With r²SCAN, we obtain for K2Pb3O4 (space group P1, triclinic) a ρ of 6.31 g/cm^3, a decomposition energy ΔEd (compound minus competing phases) of 51 meV atom⁻¹ and a cohesive energy per atom of 3.70 eV per atom.
Calculations on palladium substituting for silver (Pd_Ag) in LiAgCdSiO4 (space group I-4, tetragonal) with the study of a defect (r2SCAN+rVV10, along one configuration coordinate) yield a room-temperature linewidth of the acceptor emission band of 0.64 eV and a HR factor of the defect of 18.4.
Calculations on CoRhZnTe (space group P-4m2, tetragonal) with r²SCAN yield a formation energy from the elements of -0.16 eV per atom.
With HSEsol, we obtain for Zn2AuGaTe4 (space group I-42m, tetragonal) a computed smallest direct gap of 1.28 eV, a computed band gap including spin-orbit coupling of 1.01 eV, a ρ of 6.62 g/cm^3 and a decomposition energy ΔEd (compound minus competing phases) of 1 meV atom⁻¹.
Calculations on MgGaIO6 (space group P321, trigonal) with r²SCAN yield a formation energy from the elements of -1.46 eV per atom.
Calculations on Ni2SnSb (space group P-6m2, hexagonal) with r²SCAN yield a computed energy band gap of 0.00 eV.
With r²SCAN, we obtain for CsCo6Ge8 (space group P6/mmm, hexagonal) a mean atomic volume of 18.3 A^3/atom.
Calculations on Rb4Bi2Si2O7(CO3)2 (space group C2, monoclinic) with r2SCAN+rVV10 yield a splitting between the lowest and next conduction bands at the conduction band minimum of 0.35 eV, a minimum splitting between the top two valence bands near the VBM of 0.06 eV, an effective hole mass mh* along the direction of smallest mass of 2.29 m0, an energy separation between the VBM and the opposite-spin valence band edge of 0.00 eV and a VB1–VB2 splitting at the VBM of 0.07 eV.